Computed values

Calculations on Pt substituting for Pd in Nb2Mn3Pd (space group P63/mmc) (1 in 6) with TM yield a density of states within about 0.4 eV of the Fermi level of 0.966 states/eV per atom.

With r2SCAN meta-GGA, we obtain for Cu2Al2Se3Te (space group No. 5) a lattice constant a of 12.58 Å, a lattice constant b of 5.708 Å and a lattice constant c of 5.714 Å.

Calculations on the (110) surface of RhCo (space group P4mm) (3.7 Å film) with DFT (PBEsol) yield a mean distance to the nearest neighbour of 2.386 Å, a distance between the film's outermost nuclei of 1.874 Å and a shortest distance between two atoms of 2.269 Å.

With DFT (PBEsol), we obtain for neutral germanium on the titanium site (Ge_{Ti}) (14-fold site) in titanium germanide Ti5Ge3 (space group No. 69) (32-atom cell, Ti-rich) a formation energy of 4.0 eV.

With HSE06 hybrid DFT, we obtain for the (11-20) surface of Mg4Pt2GaGe (space group P-6m2) (8.7 Å film) a calculated band gap of 0.0 eV.

Calculations on tin-site palladium (Pd_{Sn}) in fluorite-type PtSn2 (1 in 16) with BEEF-vdW yield a density of states within about 0.4 eV of the Fermi level of 0.384 states/eV per atom.

With SCAN, we obtain for the (001) surface of K2MgGeSe4 (space group I-42m) (10.0 Å film) (remark: doubtful: it includes the strain energy of another functional's geometry) a surface energy of 0.8 J/m2.

Calculations on niobium-site cobalt (Co_{Nb}) in Nb-Ir compound Nb3Ir (space group No. 223) (1 in 24) with DFT (PBEsol) yield a density of states within about 0.4 eV of the Fermi level of 0.814 states/eV per atom.

With r2SCAN meta-GGA, we obtain for titanium-site zinc (Zn_{Ti}) (12-fold site) in titanium telluride Ti5Te4 (space group No. 87) (1 in 15) a lattice constant a of 10.14 Å, a lattice constant c of 3.809 Å, a mean distance from the doped site to its 12 nearest neighbours of 2.908 Å and a change in volume per atom of 0.208 %.

With PET-MAD-S 1.6 (machine-learned potential), we obtain for orthorhombic UB2C a volume of 11 Å³/atom.

Calculations on Mg2Cd5HgS8 (space group Fmm2) with PET-MAD-S 1.6 (machine-learned potential) yield a bulk modulus of 59 GPa.

With HSE06 hybrid DFT, we obtain for the Y-Pt-Cu compound YPt2Cu (space group No. 139) a calculated band gap of 0.0 eV.

Calculations on tin-site aluminum (Al_{Sn}) in Cu3Au-type Ni3Sn (1 in 8) with r2SCAN meta-GGA yield a substitution energy of -0.9 eV.

Calculations on V substituting for Zn (site 3 of 8) in ZnS (space group P3m1) (1 in 24) with r2SCAN meta-GGA yield a lattice constant a of 3.818 Å, a lattice constant c of 24.91 Å, a mean distance from the doped site to its 4 nearest neighbours of 2.390 Å and a change in volume per atom of 0.413 %.

Calculations on a neutral Sc-on-Mg antisite in Mg3Sc6O (space group R-3m) (40-atom cell, from the pure elements) with HSE06 hybrid DFT (remark: doubtful: it includes the strain energy of another functional's geometry) yield a formation energy of -0.2 eV.

With DFT-LDA, we obtain for the strontium calcium uranium oxide SrCaU2O8 (space group No. 10) a mean electronic relative permittivity of 6.247 and a long-wavelength refractive index (mean over directions) of 2.499.